First-principles data

Task: estimate the DFT (LDA) result for a (001)-oriented surface of monoclinic PtNi₃Si₄ (space group P2₁/m) (11.3 Å film) (remark: doubtful: it includes the strain energy of another functional's geometry).
Answer: surface formation energy 2.2 J/m²

Q: What does PBEsol+DMFT give for LiCrBr4 (space group P2/m)?
A: The maximum dynamically screened moment of a d shell in the paramagnetic state is 3.166 μB and the largest instantaneous d-shell magnetic moment is 3.337 μB.

Task: estimate the DFT (r2SCAN) result for a neutral H interstitial defect (Hᵢ) in tetragonal CdZn₄SSe₄ (space group I-4m2) (30-atom cell, from the pure elements).
Answer: defect formation energy 2.4 eV

Task: estimate the DFT (PBEsol) result for orthorhombic Hf₂ZrTl₆Ga₃ (space group Fmmm).
Answer: ρ 12.32 g cm⁻³, avg. NN distance rNN 2.930 angstrom, length of lattice vector a 5.881 angstrom, lattice parameter b 9.820 angstrom, cell length c 17.59 angstrom and Zr–neighbour distance averaged over the 12 closest atoms 3.124 angstrom

Task: estimate the PBEsol+D3(BJ) result for a (100)-oriented surface of tetragonal Cs₂TeCl₄Br₂ (space group I4/mmm) (11.3 Å film) (remark: doubtful: it includes the strain energy of another functional's geometry).
Answer: surface formation energy 0.2 J/m²

Task: estimate the hybrid DFT (HSE06) result for Cd substituting for Al (Cd_{Al}) (site 1 of 3) in orthorhombic MnAl₆ (1 in 36).
Answer: D(E) averaged from about 0.4 eV below to about 0.4 eV above EF 0.221 states/eV per atom

Task: estimate the hybrid DFT (HSE06) result for hexagonal Ta₂Mn₃Ge (space group P6₃/mmc).
Answer: D(E) averaged from about 0.4 eV below to about 0.4 eV above EF 0.470 states/eV per atom, spin polarization P close to the Fermi level -10.08 % and max. atomic spin moment ms 2.783 μB

Task: estimate the hybrid DFT (HSE06) result for a neutral vacancy on the Se sublattice (V_{Se}) in monoclinic PdTeSe (space group P2₁/m) (48-atom cell).
Answer: D(E) averaged from about 0.4 eV below to about 0.4 eV above EF 0.342 states/eV per atom

Task: estimate the DFT (r2SCAN) result for a slab model of the (001) surface of NiGaO₃ (about 9 Å thick ({0001} on the underlying hexagonal axes), with Al for the outermost Ga).
Answer: max. atomic spin moment ms 1.658 μB

Task: estimate the hybrid DFT (HSE06) result for Si substituting for Bi (Si_{Bi}) in rhombohedral Na₂Li₂CaBi₂ (space group R-3m) (1 in 8).
Answer: substitutional energy 2.4 eV

Q: What does DFT (r2SCAN) give for P substituting for Se (P_{Se}) (site 3 of 4) in rhombohedral Cd₅HgSe₆ (space group R3) (1 in 12)?
A: The length of lattice vector a is 7.467 angstrom, the cell length c is 21.37 angstrom, the average distance from the dopant site to its 4 nearest neighbors is 2.508 angstrom and the relative variation of the volume per atom is -1.108 %.

Q: What does TASK give for a nanosheet of monoclinic At₂Br (space group C2) (1 layer)?
A: The computed VBM–CBM gap is 1.6 eV.

Task: estimate the DFT (r2SCAN) result for a neutral In-on-Sc antisite defect (In_{Sc}) (site 3 of 3) in tetragonal Sc₅ZrIn₄ (space group P4/mmm) (40-atom cell).
Answer: D(E) averaged from about 0.4 eV below to about 0.4 eV above EF 0.760 states/eV per atom

Task: estimate the DFT (PBEsol) result for Mg2MnPd3 (space group P-3m1) (remark: not the ground state).
Answer: length of lattice vector a 4.401 angstrom, cell length c 10.78 angstrom, ρ 7.767 g cm⁻³, avg. NN distance rNN 2.671 angstrom and minimum atomic pair distance r_min 2.657 angstrom

Task: estimate the DFT (r2SCAN) result for a neutral Mg-on-As antisite defect (Mg_{As}) in orthorhombic MgPd₂As (space group Pnma) (32-atom cell).
Answer: average nearest-neighbor outward relaxation at the defect site 0.067 angstrom and largest atomic shift in the host crystal 0.272 angstrom

Task: estimate the MEAM (force field) result for trigonal FeCo₄Ni (space group P3m1).
Answer: second-order elastic constant C44 75.28 GPa, isotropic Poisson ratio (VRH) 0.319, aggregate compressional wave velocity VP 6.051 km s⁻¹, vt (polycrystal) 3.119 km s⁻¹ and θD from elastic constants 465.2 K

Task: estimate the DFT (r2SCAN) result for orthorhombic Ag₃AsS₄ (silver tetrathioarsenate) (space group Pmn2₁).
Answer: computed VBM–CBM gap 0.9 eV

Task: estimate the DD-PBE0 result for Se substituting for C (Se_{C}) (site 2 of 2) in orthorhombic AgC₂N₃ (silver(I) dicyanamide) (space group Pnma) (1 in 16).
Answer: computed HOMO-LUMO gap 3.049 eV

Task: estimate the hybrid DFT (HSE06) result for a (100)-oriented surface of tetragonal TlAlPo₂ (space group I4/mcm) (8.6 Å film).
Answer: surface formation energy 0.1 J/m²

Q: What does DFT (r2SCAN) give for a nanosheet of trigonal Mn₂GeI₆ (space group P-31m) (2 layers) (remark: not the ground state)?
A: The max. atomic spin moment ms is 4.632 μB.

Q: What does DFT (PBEsol) give for NbVMo3 (space group Cmcm) (remark: without LO-TO splitting)?
A: The highest optical phonon frequency at Γ is 302 cm-1.

Q: What does SCAN+rVV10 give for a (101)-oriented surface of tetragonal Cs₂PoCl₂Br₄ (space group I4/mmm) (12.5 Å film)?
A: The E_vac − E_CBM is 3.6 eV.

Task: estimate the MACE-MPA-0 (machine-learned potential) result for a (110)-oriented surface of tetragonal LaY₂Cu (space group P4/mmm) (9.9 Å film).
Answer: surface formation energy 0.8 J/m²

Task: estimate the SevenNet-l3i5 (machine-learned potential) result for a neutral Hg-on-S antisite (next to 4 Zn) in HgZn4S5 (space group I-4) (30-atom cell, from the pure elements).
Answer: defect formation energy 3.1 eV

Task: estimate the DFT (r2SCAN) result for a neutral Ga-on-Ir antisite defect (Ga_{Ir}) (4-fold site) in tetragonal Ca₂Ir₃ZnGa₄ (space group P-4m2) (30-atom cell).
Answer: D(E) averaged from about 0.4 eV below to about 0.4 eV above EF 0.412 states/eV per atom

Task: estimate the r2SCAN+rVV10 result for Ti substituting for In (Ti_{In}) in monoclinic InGa₃As₂Sb₂ (space group C2) (1 in 4).
Answer: M_tot per cell 1 μB and max. atomic spin moment ms 0.879 μB

Task: estimate the DFT (PBEsol) result for tetragonal RuFe₂Al₃ (space group P4/mmm).
Answer: D(E) averaged from about 0.2 eV below to about 0.2 eV above EF 0.956 states/eV per atom, spin polarization P close to the Fermi level -54.11 %, GH 108.6 GPa, Young's modulus E in the Hill approximation 273.9 GPa, second-order elastic constant C11 285.0 GPa and second-order elastic constant C12 119.8 GPa

Q: What does DFT (r2SCAN) give for Ru substituting for Ta in LiBa3Ta2O9 (space group P-3m1) (1 in 6)?
A: The substitutional energy is 5.6 eV.

Q: What does DFT (PBEsol) give for a (010)-oriented surface of orthorhombic CaAs₂ (space group Pnma) (7.6 Å film)?
A: The valence band maximum below the vacuum level is 3.9 eV.

Q: What does r2SCAN+D3(BJ) give for a nanosheet of orthorhombic AgS₂ (space group Fmmm) (2 layers) (remark: doubtful: the gap is so narrow that the bands may be crossed or inverted)?
A: The computed VBM–CBM gap is 0.1 eV.

Task: estimate the DFT (PBEsol) result for hexagonal Mn₄ZnGaC₂ (space group P-6m2).
Answer: length of lattice vector a 2.840 angstrom, cell length c 12.24 angstrom, ρ 7.359 g cm⁻³, avg. NN distance rNN 2.101 angstrom and minimum atomic pair distance r_min 1.923 angstrom

Q: What does hybrid DFT (HSE06) give for a (100)-oriented surface of tetragonal Mg₂ZrRh (space group I4/mmm) (10.7 Å film)?
A: The workfunction is 3.7 eV.